| Compound | Case | Method | Remark | Reaction energy with the products still adsorbed, referenced to the separated reactants [eV] |
|---|---|---|---|---|
| clean Ru(0001) | reaction Ru(chd)(CO)3 → Ru(chd)(CO)2* + CO* (Ru(chd)(CO)3 = tricarbonyl(1,3-cyclohexadiene)ruthenium) at a full inhibitor layer of 3-hexyne (bound by hexyne → C6H9* + ½ H2; 3.2 per nm²), surface cell area 1.57 nm² | rev-vdW-DF2//r2SCAN+rVV10 | not checked against measurements | -0.09 |